First-principles data

Si, Nb at a substitutional site, charge 0, spin 1/2, about D2d symmetry, nucleus: Si with 4 Si at 2.35 to 2.36 Å, 4.5 Å from the atom with the most spin, mean of 4 alike / r2SCAN on HSE06 geometries (remark: the isotropic part lacks core polarization) / isotropic part of the ²⁹Si hyperfine tensor 1.47 MHz / anisotropic HF interaction constant b for ²⁹Si (defined by A∥ = a + 2b) 0.15 MHz